Calculated properties

compound	case	functional	remark	layer-averaged reaction energy per molecule [eV]	ΔE_rxn for re-adsorbing the most weakly bound molecule [eV]
bare Mo(110)	full inhibitor layer of trimethylamine (bound by NMe3 → C3H8N* + ½ H2), 1.54 nm² cell, 3.3 molecules per nm²	optB88-vdW//r²SCAN+rVV10	r2SCAN+rVV10 missed its lab check on layers' densities and losses; its electronic state is in doubt	-0.91	-0.56